{"formula": "clean Si(111)-2×2 with adatoms", "case": "band of the bend of SiH bonded to four Si (2 modes per cell) at the reacting site after the step BH3(g) → BH2* + H* (at an adatom and the nearest rest atom (bare Si and bare Si)), cell area 1.5 nm²", "xc": "DFT (PBEsol)", "remark": "the product may have lower forms", "intensity-weighted band centre (harmonic) [cm⁻¹]": 540}